the reaction Sc(acac)3* + H* → Sc(acac)2* + Hacac* on Al/Sc-terminated Al3Sc(111) (Hacac: acetylacetone (enol), acac: acetylacetonate) was studied in rev-vdW-DF2 (remark: DFT didn't follow the whole path), where its Sc-O bond length in the transition state (breaking bond) equals 2.33 Å, its O-H bond length in the transition state (forming bond) equals 1.24 Å, its TS imaginary mode frequency with a frozen slab (absolute value) equals 1156 cm-1, its total net Bader charge of the adsorbed species in the TS geometry equals -3.15 e and its zero-point energy correction to the forward activation energy equals -0.07 eV.